DFT results

(Sc, W) co-doped monoclinic Hf0.5Zr0.5O2 (P21/c) with 12.5% Sc and 6.25% W on the cation sites, σ = 0, single SQS configuration, Hf13Zr13Sc4W2O64 by PBEsol (remark: not checked against measurements) -> shortest pseudocubic lattice parameter 5.093 Å, intermediate edge length of the pseudocubic cell 5.175 Å, longest pseudocubic lattice parameter 5.259 Å
monoclinic HfO2 (P21/c), N on O's site next to Sr on Hf's site, charge +2, spin 1/2, on the O site with 3 Hf at a mean 2.08 Å, about C1 symmetry, nucleus: Hf with 7 O at 2.05 to 2.25 Å and 1 N at 2.91 Å, 2.91 Å from the atom with the most spin by DD-PBE0 on HSE06 geometries (remark: the isotropic part lacks core polarization) -> ¹⁷⁷Hf Fermi contact hyperfine interaction 20.9 MHz, dipolar ¹⁷⁷Hf hyperfine coupling constant T (A∥ = a_iso + 2T) 1.58 MHz
Co substituting for Al at the Σ11 (113)[1-10] symmetric tilt grain boundary of L1₂ Al3Sc, solute coverage 0.9 atoms/nm² by PBEsol + Landauer transport (remark: the same calculation in r2SCAN missed its lab check on pure metals' clean boundaries; the solute hardly binds there; the solute's site lies off the boundary plane; what a magnetic solute adds depends strongly on the functional; the functionals differ on the solute's moment; may not be converged; its magnetic state is unsure) -> spin-up channel area-specific resistance 3.62 fΩ m², spin-down specific resistance 3.69 fΩ m²
the transition state of the gas-phase insertion YCl3 + SiF2 → Y(SiClF2)Cl2, singlet path by ωB97X-D3(BJ) -> magnitude of ν_imag 76 1/cm, internuclear distance R(Y–F) of the additional bond between the two reactant fragments 2.26 Å, bond order (Mayer) of the additional Y···F bonding interaction between the reactants 0.33, Hirshfeld group charge Q of the atoms originating from the first reactant 0.10 e